DFT-r2SCAN predicts that CoPd3 (#139) has a formation enthalpy of 0.00 eV per atom.